Simulation summary

Compound; Space group; Method; Result; experimental value
monoclinic ordered Ta0.25Nb0.75As; Cm, no. 8; r2SCAN; mean distance from the As site to its 6 nearest neighbours 2.625 Å; -
tetragonal calcium titanium trioxide; I4/mcm, no. 140; PBE0; calculated band gap 4.55 eV; CaTiO3 (orthorhombic, Pnma): band gap 3.6 eV